First-principles data

## hexagonal Mg3Ag5Sn (space group P6_3/mcm, no. 193)
r²SCAN results
nearest-neighbour bond length d(Mg–Ag): 2.63 Å
smallest silver–silver separation d_min: 2.89 Å
smallest tin–tin separation d_min: 2.89 Å